Computed values

We ran r2SCAN+rVV10 on cubic LiZnP (110)/cubic Cu3NbSe4 (110) and found that its work of separation per unit area is 0.880 J/m2, its shortest interfacial contact distance is 2.22 Å and its dipole potential step across the interface is -0.235 eV. We ran r2SCAN+rVV10 on cubic RuAl (110)/hexagonal AlN (11-20), fit 2 (remark: this method failed a lab check: work of separation) and found that its work of separation per unit area is 2.49 J/m2. We ran r²SCAN on HfTi2W (Fm-3m, #225) and found that its theoretical E_gap is 0.0 eV. When η-Ti3N2 (R-3m) is calculated with rev-vdW-DF2, the ΔE_f is -1.6 eV/atom. We ran r2SCAN+rVV10 on rhombohedral HgIn (11-20)/cubic AlSb (111)B, fit 3 and found that its shortest interfacial contact distance is 2.62 Å and its dipole potential step across the interface is -0.513 eV. We ran HSE06 + SOC on the GaAs1−xSbx (x = 0.6875)/AlAs heterojunction, pseudomorphic on In0.21Al0.79As(110) and found that its conduction band step from the first layer to the second layer is 0.0859 eV, its valence band step from the second layer to the first layer is 1.38 eV, its theoretical band gap E_g of the first layer is 0.459 eV and its theoretical band gap E_g of the second layer is 1.93 eV. When the interface between PdSi and InAs (110) is calculated with r²SCAN, the interface energy is 0.676 J/m2. When orthorhombic Mo2C (101)/monoclinic V2O5 (001) is calculated with r2SCAN+rVV10, the shortest interfacial contact distance is 1.97 Å and the dipole potential step across the interface is -3.21 eV. When the interface between Hf and ZnS (110) is calculated with r²SCAN, the interface energy is -0.708 J/m2. When orthorhombic MgNb2O6 (100)/orthorhombic CaNb2O6 (100) is calculated with r2SCAN+rVV10, the work of separation per unit area is 2.76 J/m2, the shortest interfacial contact distance is 2.09 Å and the dipole potential step across the interface is 2.50 eV. When P63mc CdBr2(0001) [4H polytype] on R-3m RbHoSe2(0001) is calculated with r2SCAN+rVV10 with HSE06 band edges (remark: 4f levels left out), the valence band step from the substrate to the film is -3.50 eV and the conduction band step from the substrate to the film is -2.17 eV. When a tetragonal BiOBr (001)/tetragonal ZrO2 (001) junction is calculated with r2SCAN+rVV10 with HSE06 band edges, the valence band step from the substrate to the film is 0.936 eV and the conduction band step from the substrate to the film is -1.96 eV. When a tetragonal MgF2 (110)/TiO2 (110) [P4_2/mnm] junction, fit 4 is calculated with r2SCAN+rVV10 with HSE06 band edges, the valence band step from the substrate to the film is -2.81 eV and the conduction band step from the substrate to the film is 3.45 eV. When Cmce CoGe2(111) on F-43m BeTe(100), fit 2 is calculated with r2SCAN+rVV10, the shortest interfacial contact distance is 2.16 Å and the dipole potential step across the interface is -0.532 eV. When Im-3m Fe(110) on Pnma CaZrO3(001), fit 2 is calculated with r2SCAN+rVV10 with HSE06 band edges (remark: this method failed a lab check: a barrier's change between two metals on one substrate), the Schottky barrier to the conduction band is 1.14 eV and the Schottky barrier to the valence band is 4.49 eV. When WB (Fm-3m, #225) is calculated with r²SCAN, the ΔE_f is -0.1 eV/atom. Experiment gives WB (I41/amd) a formation enthalpy of -17 kcal/mol (298 K). We ran dielectric-dependent PBE0 on amorphous ScYO3 on 4H-SiC (remark: a learned potential made the glass) and found that its theoretical E_g of the dielectric is 5.88 eV. We ran rev-vdW-DF2 on o-MgB12C2 and found that its theoretical E_gap is 2.2 eV. When CaLuThB3N6 (P-1, #2) (partner: Ag(001), face: (0 1 0)) is calculated with r2SCAN+rVV10, the work of adhesion to Ag(001) (r2SCAN+rVV10) is 1.23 J/m2, the ratio of work of adhesion to work of cohesion for the interface with Ag(001) (DFT, r2SCAN+rVV10) is 0.48 and the r2SCAN+rVV10 interfacial energy with Ag(001) is 1.56 J/m2. We ran r²SCAN on the (110) facet of Ta3W2SiB2 (I4cm, #108) and found that its specific surface energy is 3.3 J/m2. We ran r²SCAN on Tl2Hg4Zn3Sn3O16 (P2, #3) and found that its ΔE_f is -1.2 eV/atom. We ran r2SCAN+rVV10 with HSE06 band edges on a cubic SrF2 (110)/tetragonal BaTiO3 (100) junction, fit 2 and found that its valence band step from the substrate to the film is -2.39 eV and its conduction band step from the substrate to the film is 3.39 eV. When P63/mmc InSe(0001) on Pnma SrGd2O4(001) is calculated with r2SCAN+rVV10, the work of separation per unit area is 0.383 J/m2, the shortest interfacial contact distance is 2.99 Å and the dipole potential step across the interface is 0.179 eV. When anti-CdI2-type Ta2C is calculated with r²SCAN, the ΔE_f is -0.7 eV/atom. Measurements on it find a formation enthalpy of -210 kJ/mol (298.15 K). When a cubic Li2O (111)/6H SiC (0001)A junction, fit 2 is calculated with r2SCAN+rVV10 with HSE06 band edges, the valence band step from the substrate to the film is -3.01 eV and the conduction band step from the substrate to the film is 0.742 eV. We ran r²SCAN on LuMo2SiC (Cmcm, #63) and found that its rigidity modulus is 74 GPa and its modulus of elasticity in tension is 193 GPa. When Pt(001) on BeAl2O4(100) (olivine structure) is calculated with r2SCAN+rVV10, the interfacial spacing d is 1.76 Å. When P63/mmc Ti2GaN(0001) on P63mc AlN(0001)B, fit 3 is calculated with r2SCAN+rVV10 with HSE06 band edges (remark: this method failed a lab check: a barrier's change between two metals on one substrate), the Schottky barrier to the conduction band is 1.04 eV and the Schottky barrier to the valence band is 4.60 eV. We ran r2SCAN+rVV10 with HSE06 band edges on Fm-3m Au(110) on I4/mmm PbF4(001), fit 2 (remark: this method failed a lab check: a barrier's change between two metals on one substrate) and found that its Schottky barrier to the conduction band is 0.0279 eV and its Schottky barrier to the valence band is 3.73 eV. We ran r²SCAN on LaYScAlO6 (Pc, #7) and found that its ΔE_f is -3.7 eV/atom. We ran r2SCAN+rVV10 on cubic Rh (100)/hexagonal Nb3Te4 (11-20), fit 3 and found that its work of separation per unit area is 2.45 J/m2, its shortest interfacial contact distance is 2.46 Å and its contact potential difference V_CPD is 0.659 eV. When tetragonal SrMoO4 (001)/orthorhombic MoO3 (100) is calculated with r2SCAN+rVV10, the work of separation per unit area is 0.510 J/m2, the shortest interfacial contact distance is 2.76 Å and the dipole potential step across the interface is 0.417 eV.